Ag3PO4 [P-43n], neutral Ag vacancy, Ag-rich
functional: r2SCAN
formation enthalpy: 0.6 eV

palladium silicide [Pnma, #62], neutral V<sub>Pd</sub> center, 4c site (0.14, 0.25, 0.57), under Pd-rich conditions
functional: r2SCAN
formation enthalpy: 1.7 eV